Task: estimate the LDA result for Y6Ge2Te3Se in C2 (remark: doubtful: it includes the strain energy of another functional's geometry).
Answer: ΔE_mix vs. Immm Y3GeTe2 and Immm Y3GeSe2 11.75 meV per atom